Simulation summary

| Formula | Space group | Functional | Cell volume per atom [Å³ per atom] |
|---|---|---|---|
| CuLa₃ | No. 123 | PET-OMat-S (machine-learned potential) | 30.3 |